First-principles data

Task: estimate the DFT-r2SCAN result for Sc2In2P3F3 (space group C2).
Answer: directionally averaged hole effective mass (harmonic mean) 1.329 mₑ

Task: estimate the DFT-r2SCAN result for RbMnVF$_6$ (space group No. 149) (lattice fixed to that of KMnVF$_6$).
Answer: magnetic moment per atom 0.78 Bohr magnetons per atom

Task: estimate the DFT-PBEsol result for BeHg3S2Se2 (space group R3m).
Answer: volume per atom 24.2 Å^3/atom

Task: estimate the r2SCAN+rVV10 result for Sr$_2$TaNbN$_2$O$_4$ (space group No. 103).
Answer: CBM effective mass 0.57 mₑ

Q: What does SevenNet-0 (machine-learned potential) give for La$_2$MnIr$_3$As$_4$ (space group No. 115) (remark: without LO-TO splitting)?
A: The highest Γ-point phonon frequency is 194 cm-1.

Q: What does DFT-HSE06 give for orthorhombic calcium zirconium trioxide?
A: The calculated minimum direct band gap is 5.682 eV.

Q: What does revTPSS give for Al$_5$InSb$_2$As$_4$ (space group No. 156)?
A: The onset of the high-absorption region (α ≥ 10/μm) is 2.296 eV, the reflectance at 589 nm is 36.13 %, the real refractive index (589 nm) is 3.995, the k (589 nm) is 0.262, the real refractive index (193 nm) is 0.987 and the k (193 nm) is 2.453.

Q: What does DFT-r2SCAN give for ScGa (space group No. 62) (lattice fixed to that of ScSi)?
A: The bulk modulus K is 122 GPa.

Q: What does DFT-r2SCAN give for CsRb$_3$Gd$_4$S$_8$ (space group No. 166) (lattice fixed to that of CsRb$_3$Gd$_4$Se$_8$)?
A: The Voigt–Reuss–Hill shear modulus is 19.78 GPa, the VRH-averaged elastic modulus E is 47.30 GPa, the C11 is 63.30 GPa, the C12 is 13.09 GPa, the C13 is 7.39 GPa and the C33 is 52.30 GPa.

Q: What does DFT-HSE06 give for Ba$_2$HgAs$_2$ (space group No. 36) (ε$_{biax}$ = -0.8% in the (001) plane)?
A: The lattice parameter along the a axis is 4.569 Å, the b-axis lattice constant is 17.36 Å, the c is 8.174 Å, the theoretical density is 6.405 g cm⁻³, the mean NN distance is 2.962 Å and the minimum distance from Ba to its nearest neighbors is 3.202 Å.

Task: estimate the r2SCAN+D4 result for silver tetrathioarsenate (space group No. 31) (ε$_{biax}$ = +1% in the (100) plane).
Answer: calculated minimum direct band gap 0.861 eV

Q: What does DFT-PBEsol give for HfTi3O8 (space group Immm) (+1.6% uniaxial strain along [100])?
A: The CBM effective mass is 1.00 mₑ.